Computed values

Crystal  Symmetry  Method  Saturation magnetization [T]  Spin polarization ratio at the Fermi level [%]
Fe5RhPd4  P4/mmm  DFT-r2SCAN  1.55  -64